Simulation summary

According to PET-OMat-S (machine-learned potential), ordered Hf$_{0.375}$Ti$_{0.625}$N (P2/m, #10) has a volume of 10.5 Å³ per atom.

According to GGA-PBE, Fe$_3$RhCo$_2$ (Pmma, #51) has a density of states within about 0.4 eV of the Fermi level of 0.822 states/eV per atom, a spin polarisation near the Fermi level of -57.73 % and a largest spin moment on one atom of 2.965 μB.